Calculated properties

- diopside (CaMgSi2O6) [C2/c]: HSE calculated Eg^dir 6.96 eV, ρ 3.25 g/cm^3, decomposition energy ΔEd (compound minus competing phases) -8 meV atom⁻¹; vs observed: density = 3.3 g/cm³ (diopside, monoclinic)
- spinel CdIn2O4 [Fd-3m]: HSE calculated Eg^dir 2.61 eV
- Ca(VO)2(PO4)2 [Fdd2]: HSE calculated Eg^dir 3.41 eV, ρ 3.62 g/cm^3, decomposition energy ΔEd (compound minus competing phases) -8 meV atom⁻¹
- ErAgW2O8 [C2/m]: HSE (remark: 4f levels left out) calculated Eg^dir 4.51 eV
- NaMgSb [P4/nmm]: r2SCAN+rVV10 calculated Eg^dir 1.61 eV
- Li2CdCl4 [Imma]: HSE calculated Eg^dir 5.17 eV
- NaGaGeS4 [P21/c]: HSE calculated Eg^dir 3.72 eV, calculated E_gap with SO coupling 3.67 eV
- zinc molybdenum oxide (Zn3Mo2O9) [P21/m]: HSE calculated Eg^dir 4.87 eV, ρ 4.20 g/cm^3, decomposition energy ΔEd (compound minus competing phases) -2 meV atom⁻¹
- ordered In0.25Ga0.75Se [P63mc]: HSE calculated Eg^dir 1.68 eV, calculated E_gap with SO coupling 1.65 eV
- In2TeSe [P-6m2]: HSE calculated Eg^dir 0.76 eV, calculated E_gap with SO coupling 0.63 eV
- gamma-Ba4Ta2O9 [P63/m]: r²SCAN calculated Eg^dir 4.59 eV
- Ruddlesden–Popper Ba3Zr2O7: HSE calculated Eg^dir 4.85 eV, calculated E_gap with SO coupling 4.68 eV
- ZrNbO4F [Cc]: HSE calculated Eg^dir 4.80 eV, calculated E_gap with SO coupling 4.74 eV
- beta-SrUO4: HSE calculated Eg^dir 4.04 eV
- zinc manganese oxide (Zn2Mn3O8) [P63mc]: HSE calculated Eg^dir 3.21 eV, ρ 5.32 g/cm^3, decomposition energy ΔEd (compound minus competing phases) 16 meV atom⁻¹; vs observed: Zn2Mn3O8 (ordered spinel): density = 5.06 g/cm³ (X-ray density)
- cadmium tantalum oxide (Cd2Ta2O7) [Fd-3m]: HSE calculated Eg^dir 4.09 eV, calculated E_gap with SO coupling 3.62 eV; vs observed: band gap = 3.35 eV